Calculated properties

Calculations on K<sub>2</sub>Mg<sub>5</sub>Sn<sub>3</sub> (space group I4/mmm) with PBEsol (remark: doubtful) yield a density of states within about 0.2 eV of the Fermi level of 0.236 states/eV per atom.
Calculations on SnTe (space group R-3m) (at the lattice parameters of GeTe) with PBE (remark: doubtful) yield a density of states within about 0.2 eV of the Fermi level of 0.101 states/eV per atom.
Calculations on TaWN<sub>2</sub> (space group P-6m2) with LDA yield a density of states within about 0.2 eV of the Fermi level of 0.394 states/eV per atom and a mean Fermi velocity of 5.822 10⁵ m/s.
Calculations on ordered PtS<sub>0.5</sub>Se<sub>0.5</sub> (space group P-6m2) with PBE yield a density of states within about 0.2 eV of the Fermi level of 0.572 states/eV per atom.
Calculations on hcp Ag (space group P6<sub>3</sub>/mmc) with PBE+D4 yield a density of states within about 0.2 eV of the Fermi level of 0.285 states/eV per atom and a mean Fermi velocity of 12.77 10⁵ m/s.
With PBE+D3(BJ), we obtain for TaWSe<sub>4</sub> (space group P-6m2) (uniaxial strain ∥ [11-20]: +1%) a density of states within about 0.2 eV of the Fermi level of 0.431 states/eV per atom, an energy relative to the unstrained cell of 0.948 meV/atom and a uniaxial stress, positive in tension of 1.577 GPa.
With PBE, we obtain for Pb<sub>2</sub>BiTaO<sub>6</sub> (space group P4/mmm) (at the lattice parameters of Ba<sub>2</sub>BiTaO<sub>6</sub>) (remark: doubtful) a density of states within about 0.2 eV of the Fermi level of 0.142 states/eV per atom.
With PBEsol, we obtain for B<sub>2</sub>NSb (space group R3m) a density of states within about 0.2 eV of the Fermi level of 0.202 states/eV per atom and a mean Fermi velocity of 4.734 10⁵ m/s.
Calculations on Ni<sub>4</sub>Bi<sub>3</sub>Sb (space group P-6m2) (at the lattice parameters of Pd<sub>4</sub>Bi<sub>3</sub>Sb) with r2SCAN yield a density of states within about 0.2 eV of the Fermi level of 0.682 states/eV per atom.
Calculations on Sn<sub>3</sub>Ge<sub>2</sub>Si (space group Cm) (uniaxial strain ∥ [100]: -3.6%) with r2SCAN yield a density of states within about 0.2 eV of the Fermi level of 0.049 states/eV per atom, an energy relative to the unstrained cell of 13.07 meV/atom and a uniaxial stress, positive in tension of -4.006 GPa.
With revPBE, we obtain for Zn<sub>2</sub>InN (space group Cmcm) a density of states within about 0.2 eV of the Fermi level of 0.227 states/eV per atom.
Calculations on Ga<sub>2</sub>AsBi (space group P-4m2) with LDA yield a density of states within about 0.2 eV of the Fermi level of 0.425 states/eV per atom.
Calculations on PbSi<sub>3</sub>C<sub>2</sub>Ge<sub>2</sub> (space group P3m1) (2 GPa) with rev-vdW-DF2 (remark: doubtful: the k-mesh, or the interpolation on it, may be too coarse) yield a density of states within about 0.2 eV of the Fermi level of 0.170 states/eV per atom.
With rev-vdW-DF2, we obtain for BiCoO<sub>2</sub>S (space group Pmm2) (remark: not the ground state) a density of states within about 0.2 eV of the Fermi level of 0.447 states/eV per atom, a spin polarisation near the Fermi level of -38.04 % and a largest spin moment on one atom of 1.730 μB.
With PBEsol, we obtain for HfZrTiN<sub>3</sub> (space group Imm2) (uniaxial strain ∥ [100]: +0.75%) a density of states within about 0.2 eV of the Fermi level of 0.374 states/eV per atom, an energy relative to the unstrained cell of 0.726 meV/atom and a uniaxial stress, positive in tension of 2.892 GPa.
Calculations on AuAg<sub>2</sub>Sn<sub>3</sub> (space group Cmmm) with LDA yield a density of states within about 0.2 eV of the Fermi level of 0.378 states/eV per atom.
Calculations on B<sub>2</sub>NAs (space group R3m) with PBE yield a density of states within about 0.2 eV of the Fermi level of 0.038 states/eV per atom.
With LDA, we obtain for RuNi (space group P3m1) a density of states within about 0.2 eV of the Fermi level of 1.465 states/eV per atom and a largest spin moment on one atom of 0.002 μB.
Calculations on L12-ordered AgAu<sub>3</sub> with PBEsol (remark: doubtful) yield a density of states within about 0.2 eV of the Fermi level of 0.263 states/eV per atom.
With r2SCAN, we obtain for Si7C (space group Amm2) (-2.4% biaxial strain in the (001) plane) a density of states within about 0.2 eV of the Fermi level of 0.064 states/eV per atom, an energy relative to the unstrained cell of 13.69 meV/atom and a mean in-plane stress, positive in tension of -5.328 GPa.
With PBE, we obtain for FeCoB<sub>2</sub> (space group I-4m2) a density of states within about 0.2 eV of the Fermi level of 0.548 states/eV per atom, a spin polarisation near the Fermi level of -43.56 % and a largest spin moment on one atom of 1.499 μB.
Calculations on Au<sub>4</sub>SnSb (space group R3) (6 GPa) with LAK yield a density of states within about 0.2 eV of the Fermi level of 0.339 states/eV per atom.
Calculations on Zr4WC5 (space group R-3m) with vdW-DF-C09 yield a density of states within about 0.2 eV of the Fermi level of 0.243 states/eV per atom.
Calculations on TaWMo<sub>2</sub> (space group P2/m) with revPBE yield a density of states within about 0.2 eV of the Fermi level of 0.415 states/eV per atom and a mean Fermi velocity of 7.254 10⁵ m/s.